First-principles data

## am-HfO2 with a surface F concentration of 6.7 at./nm², surface Hf atom (bonded to 4 O and F, and to 2 F of the adsorbate; 3.3 Å below the adsorbate-free surface's top heavy atom) beside reacted NF3 (split into NO (with O from the slab, with no bond to the surface) and 3 × F (on Hf)), surface coverage 0.84 nm⁻²
PBEsol ΔSCF on r2SCAN+rVV10 geometries results
remark: its lab check passed, but had no case like this; one small patch, and a learned potential made the glass; the surface is metastable, as it has a lower form; other products may be lower; less sure for a transition metal in a compound
ΔBE(Hf 4f7/2) vs. the substrate peak: 0.36 eV